| Compound | Space group | Functional | Remark | Mixing enthalpy with respect to P-6 VTaC2 and P-6 WTaC2 [meV per atom] |
|---|---|---|---|---|
| V2WTa3C6 | P-6, hexagonal | DFT (PBE) | doubtful: it includes the strain energy of another functional's geometry | 6.223 |